Calculated properties

Formula	System	Functional	Remark	E_seg vs. substitutional solute in bulk Ru (E_seg < 0: segregation favored) [eV]
niobium at the (11-22)[1-100] symmetric tilt grain boundary in hcp ruthenium	Ru substitutional site, 1.2 Å off the boundary plane, 1 solute/0.95 nm²	r2SCAN meta-GGA	this method missed its lab check	-0.17